With LDA, we obtain for a neutral 180° domain wall in SnS-type monolayer SnGeS2 with Ge and S on top and Sn and S at the bottom (starting wall site a row with the metal on the upper side, wall density two per 6 cells) (remark: not checked against measurements; the wall may be at a saddle, and functionals differ widely) a wall line energy γDW (negative values indicate a preference for stripes) of 41.16 meV/Å and a maximum polar displacement between domain walls normalized to the single-domain value of 0.95. With r2SCAN+rVV10, we obtain for an uncharged 180° domain wall in an NbOI2-type monolayer of NbOClI (Cl above, I below) (started between two pairs of chains, two walls per 2 cells) (remark: not checked against measurements; the wall may be at a saddle, and functionals differ widely) a wall line energy γDW (negative values indicate a preference for stripes) of 0.00 meV/Å and a maximum polar displacement between domain walls normalized to the single-domain value of 0.99. Calculations on an uncharged 180° domain wall in an NbOI2-type monolayer of NbOClBr (Cl and Br on alternate bridges, with the metals paired across Cl) (started between two pairs of chains, two walls per 2 cells) with LDA (remark: not checked against measurements; the wall may be at a saddle, and functionals differ widely) yield a wall line energy γDW (negative values indicate a preference for stripes) of 0.02 meV/Å and a maximum polar displacement between domain walls normalized to the single-domain value of 0.92. With LDA, we obtain for an uncharged 180° domain wall in an SnS-type monolayer of Sn2STe (Sn and S above, Sn and Te below) (started between two rows, two walls per 6 cells) (remark: not checked against measurements; the wall may be at a saddle, and functionals differ widely) a wall line energy γDW (negative values indicate a preference for stripes) of 25.73 meV/Å and a maximum polar displacement between domain walls normalized to the single-domain value of 0.95.